| compound | space group | system | functional | remark | formation energy from the elements [eV/atom] | expt. |
|---|---|---|---|---|---|---|
| Sb1 Sc1 Se2 Te1 | #160 | nanosheet, 1L nanosheet | PET-OMat-S+D3(BJ) (machine-learned potential) | - | -0.7 | - |
| α-titanium tribromide | - | nanosheet, 1L nanosheet | MACE-MPA-0 (machine-learned potential) | doubtful: it includes the strain energy of another functional's geometry | -1.4 | - |
| Au1 Ge2 Sb1 Te5 | #156 | - | GGA-PBE | - | 0.0 | - |
| Hf1 S8 Sn1 Ti1 Zr1 | #10 | - | rev-vdW-DF2 | doubtful: it includes the strain energy of another functional's geometry | -1.3 | - |
| As4 I3 P3 | #8 | - | PBE+D3(BJ) | - | -0.1 | - |
| B2 Nb1 W1 | #38 | - | GGA-PBE | doubtful: it includes the strain energy of another functional's geometry | -0.6 | - |
| ordered Cd0.75Hg0.25Te | #215 | - | r²SCAN | - | -0.5 | - |
| TaNbN2 | Imm2 | - | GGA-PBE | doubtful: it includes the strain energy of another functional's geometry | -1.2 | - |
| Fe2 Ni9 Pt1 | #164 | - | PET-OMat-S (machine-learned potential) | - | -0.1 | - |
| ordered Sn0.5Ge0.5O2 | #109 | - | GGA-PBEsol | - | -1.7 | - |
| ordered Sn0.25Si0.75 | #156 | - | MACE-MPA-0 (machine-learned potential) | - | 0.1 | - |
| Si2 Sn1 | #139 | - | GGA-PBEsol | - | 0.3 | - |
| As2 O7 Si1 | #176 | - | GGA-PBEsol | - | -1.4 | - |
| ordered Sn0.2Si0.3Ge0.5 | #44 | - | PET-OMAD-S (machine-learned potential) | - | 0.0 | - |
| Co1 Fe1 Ni1 | #107 | - | PET-OMat-S (machine-learned potential) | - | 0.0 | - |
| delta′-niobium nitride | - | - | GGA-PBE | doubtful: it includes the strain energy of another functional's geometry | -1.3 | NbN (phase not stated): formation enthalpy -56.2 kcal/mol (298 K) |
| Zr2VSe6 | - | sheet | MACE-MPA-0 (machine-learned potential) | - | -1.1 | - |
| In2Ga2AsPSb2 | Cm | - | PET-MAD-S 1.6 (machine-learned potential) | - | -0.2 | - |
| GeSb2Te4 | R3m | - | LDA | - | -0.1 | GeSb2Te4 (layered tetradymite-like, R-3m): formation enthalpy -79.14 kJ/mol, or -0.1172 eV/atom (298 K, silver-saturated, extrapolated from 455-505 K, EMF of galvanic cells) |
| orthorhombic perovskite SZO | #62 | - | WC | doubtful: it includes the strain energy of another functional's geometry | -3.4 | formation enthalpy -1767.3 kJ/mol (298 K) |
| As1 Ga1 In1 N1 | #156 | - | GGA-PBE | - | 0.2 | - |
| Al2 Ga2 S1 Se1 Te2 | - | nanosheet | revPBE+D3 | doubtful: it includes the strain energy of another functional's geometry | -0.5 | - |
| Hf2 N5 Ti2 Zr1 | #44 | - | LDA | - | -2.4 | - |
| Cu3 In1 O2 | #3 | - | GGA-PBEsol | doubtful: it includes the strain energy of another functional's geometry | -0.4 | - |
| WMoTe4 | Pmn21 | sheet, 1 layer | SevenNet-0 (machine-learned potential) | doubtful: it includes the strain energy of another functional's geometry | -0.3 | - |
| Cu1 Ni1 Se2 | #156 | - | r²SCAN | - | -0.2 | - |
| As3 Ga4 In4 P5 | #38 | - | revTPSS | doubtful: it includes the strain energy of another functional's geometry | -0.2 | - |
| H4 Hf1 V2 | #88 | - | PET-OMat-S (machine-learned potential) | - | -0.3 | - |
| ordered GaSe0.5S0.5 | #164 | - | PBE+D3(BJ) | - | -0.6 | - |
| Hf1 K1 La1 O6 Ti1 | #216 | - | GGA-PBE | - | -3.1 | - |
| Cd2 Hg1 S2 Se1 | #156 | - | MACE-MPA-0 (machine-learned potential) | - | -0.5 | - |
| AgCuAl2 | Cm | - | PET-OMAD-S (machine-learned potential) | - | -0.1 | - |